GeTaCSn (P3m1, #156), at 6 gigapascals | GGA-PBE | DOS near E_F (about ±0.2 eV) 0.638 states/eV per atom
Zn2NBr, sheet, +1% biaxial strain in its plane | HSE06@PBE (remark: doubtful) | electron affinity χ 3.54 eV
LiAgB2C2 (P-3m1, #164) | revPBE | DOS near E_F (about ±0.2 eV) 0.080 states/eV per atom
Cu2InGaO4 (C2/m), at 5 GPa | GGA-PBEsol | computed band-gap energy 0.62 eV